{"compound": "LiMnF4", "space_group": "I4_1md, no. 109", "method": "r2SCAN+SOC", "Mn orbital moment for magnetization along the c axis [Bohr magnetons]": -0.004, "orbital magnetic moment of manganese with spins along the a axis [Bohr magnetons]": -0.014}
{"compound": "Sr3Lu2O6", "space_group": "I4/mmm, no. 139", "system": "hole-type charge carriers", "method": "HSE06+SOC", "Seebeck coefficient S at room temperature and doping concentration 1e+19 cm⁻³ [uV/K]": 450, "Seebeck coefficient S at room temperature and doping concentration 1e+20 cm⁻³ [uV/K]": 256, "Seebeck coefficient S at room temperature and doping concentration 1e+21 cm⁻³ [uV/K]": 109}
{"compound": "alpha-copper pyrovanadate", "system": "at 300 K", "method": "r²SCAN", "percent of heat-carrying phonon scattering due to four-phonon processes": 19, "percentage contribution of tunneling to thermal conductivity": 32}
{"compound": "Co2Pt2GeSi", "space_group": "P4mm", "method": "r2SCAN+SOC", "magnetocrystalline anisotropy constant [MJ/m³]": 0.41, "magneto-crystalline anisotropy energy E_MCA [meV per magnetic atom]": 0.10, "μ₀H_K [T]": 3.9, "magnetic hardness parameter κ": 2.74, "theoretical (BH)_max [kJ/m³]": 14}
{"compound": "Co7Ir", "space_group": "Fm-3m, no. 225", "method": "r²SCAN", "−ε′/ε″ (633 nm)": 0.39}
{"compound": "CrNi4", "space_group": "Immm, no. 71", "method": "r²SCAN", "energy above the ground-state hull [meV per atom]": 36, "energy of cohesion [eV atom⁻¹]": 4.38, "DOS at the Fermi level [per eV per atom]": 1.21, "band-structure Sommerfeld coefficient γ_band [mJ/(mol K²)]": 14.25, "calculated density [g cm⁻³]": 8.69}
{"compound": "Ge3As2Se6", "space_group": "R-3m, no. 166", "system": "free carriers (electrons)", "method": "r2SCAN+SOC", "remark": "The undoped crystal's own electrons and holes change the coefficient by 10 μV/K or more up to 10¹⁹ per cm³ at 600 K and up to 10²⁰ at 900 K, and the second set's often at heavier doping and lower temperature too. Those values, of which some even have their sign reversed, hang on the gap, and on giving electrons and holes the same relaxation time. r2SCAN usually makes a gap too narrow. HSE06 gives these bands a gap of 0.54 eV", "max. power factor/τ (Seebeck magnitude ≥ 100 μV/K, T = 300 K) [×10¹⁰ W/(m K² s)]": 13, "max. power factor/τ (Seebeck magnitude ≥ 100 μV/K, T = 600 K) [×10¹⁰ W/(m K² s)]": 21}
{"compound": "NiNb3S6", "space_group": "P6_322, no. 182", "system": "neutral niobium vacancy, site 2a at 0 0 0, Nb-rich", "method": "r²SCAN", "remark": "ends as Ni on Nb's site, 4.5 Å from a vacancy of Ni", "E_f [eV]": 4.38}
{"compound": "Zr3Fe2Rh", "space_group": "P4/mmm, no. 123", "method": "r²SCAN", "universal anisotropy factor A_U": 0.40}
{"compound": "Ca5BiP2", "space_group": "I4/mcm, no. 140", "method": "r2SCAN+rVV10 shifted to the HSE06 gap", "static refractive index n(0)": 3.16, "high-frequency dielectric constant ε_∞": 10.0, "refractive index n (λ = 589 nm)": 3.27, "Δn(λ → ∞)": 0.171, "refractive-index anisotropy at 589 nm": 0.152, "E_onset (direct absorption, α = 1/μm) [eV]": 1.11}
{"compound": "scheelite-type hafnium germanate", "system": "oxygen-site nitrogen, in the growth that favours it most", "method": "r2SCAN with HSE06 band edges", "remark": "further charges may be stable", "charge-state +2 formation energy (E_F at the VB maximum) [eV]": 0.13}
{"compound": "CoZnGa", "space_group": "Pmmm, no. 47", "method": "r²SCAN", "universal anisotropy factor A_U": 1.1}
{"compound": "AgIr(SO4)2", "space_group": "C2/m, no. 12", "method": "r²SCAN", "V_zz at the Ir nucleus [×10²¹ V/m²]": 5.37, "asymmetry parameter η of the Ir EFG tensor": 0.17, "size of the Ir NMR quadrupolar coupling C_Q [MHz]": 106, "Ir NQR frequency ν_NQR (highest line) [MHz]": 53.2}
{"compound": "Co2SbTe", "space_group": "P-6m2", "method": "r²SCAN", "spin-wave stiffness [meV Å²]": 770, "exchange stiffness [pJ/m]": 11}
{"compound": "Mg3Rh2IrSn3", "space_group": "P-62m, no. 189", "method": "r²SCAN", "V_zz at the Ir nucleus [×10²¹ V/m²]": 24.8, "asymmetry parameter η of the Ir EFG tensor": 0.00, "size of the Ir NMR quadrupolar coupling C_Q [MHz]": 489, "Ir NQR frequency ν_NQR (highest line) [MHz]": 245}
{"compound": "SrO2 (001) [I4/mmm]/Cd2GeAs4 (001) [Pnma] heterojunction", "method": "r2SCAN+rVV10 with HSE06 band edges", "valence-band edge of the film above that of the substrate [eV]": -1.70, "conduction-band edge of the film above that of the substrate [eV]": 2.27}